Calculated properties

- Pd$_{5}$BaGe$_{3}$ [No. 63]: r2SCAN atomic volume 18.8 Å3/atom
- ordered Mg$_{0.5}$Hg$_{0.25}$Cd$_{0.25}$Se [No. 121]: HSE06 atomic volume 27.7 Å3/atom